According to r2SCAN, the (10-10) surface of Na2MgSn (P63/mmc) (ending in half a plane of Mg over Na2Sn) has an E_surf of 0.50 J m-2.
At the r2SCAN level, a (101)-oriented TiPt₅Ga surface (P4/mmm, No. 123) (terminated by a half layer of Pt over Pt and Pt) shows an E_surf of 2.18 J m-2.
According to r2SCAN, a (110)-oriented Sc₆Sn₂O surface (Fm3̄m, No. 225) (terminated by a half layer of Sc over Sc₂Sn₂O) has an E_surf of 1.16 J m-2.
At the r2SCAN+rVV10 level, the (001) surface of Sr3Au4Sb2 (C2/m) (ending in Au over Sr and Sb) shows an E_surf of 0.78 J m-2.
At the r2SCAN level, the (010) surface of CuGaTeS (Cc) (ending in Ga over TeS) shows an E_surf of 0.39 J m-2.
At the r2SCAN level, a (101̄1)-oriented BaMo₆S₈ surface (R3̄, No. 148) (terminated by a half layer of Ba over S) shows an E_surf of 0.53 J m-2.
According to r2SCAN, a (001)-oriented Bi₂Ge₂O₇ surface (C2/m, No. 12) (terminated by a half layer of Bi over 3 O) has an E_surf of 0.49 J m-2.
At the r2SCAN level, the (01-12) surface of Ni3Pb2S2 (R-3m) (ending in half a plane of NiPb2 over S) shows an E_surf of 0.85 J m-2.
At the r2SCAN level, a (101)-oriented LaAu₂In₂ surface (I4/mmm, No. 139) (terminated by a half layer of La over In) shows an E_surf of 1.00 J m-2.